Simulation summary

When PtAl [C2/m] is calculated with r2SCAN meta-GGA, the main component V$_{zz}$ of the EFG tensor at Al is -1.33 ×10²¹ V/m², the asymmetry parameter η of the Al EFG tensor is 0.11, the abs(C$_Q$) for Al is 4.73 MHz and the highest-frequency Al NQR line is 1.42 MHz.